Within Boltzmann transport at a constant relaxation time (r2SCAN's bands fitted to HSE06's, with spin-orbit coupling), zinc-blende CdS [F-43m, #216] (temperature: 600, bands: hse06, doping: 21) is found to have a p-type PF_max (600 K, τ = 10 fs) of 46.5 μW/(cm K²), a doping-optimized p-type power factor along the most favorable axis at 600 K for a 10 fs scattering time of 46.5 μW/(cm K²) and a p-type PF_best/PF_worst at 600 K and the optimal doping for the best axis of 1.0.